Calculated properties

According to r²SCAN, V6FeGa in Pm-3 has a volume of 13.0 Å³ per atom.
According to r2SCAN+rVV10, Ba2Sr2Bi2S in I4/mmm has a quadrupole coupling size (Sr) of 84.2 MHz, a highest NQR line (Sr) of 14.0 MHz, a field gradient Vzz (Bi) of -19.8 ×10²¹ V/m², a field gradient's asymmetry (Bi) of 0.00, a quadrupole coupling size (Bi) of 202 MHz and a highest NQR line (Bi) of 33.6 MHz.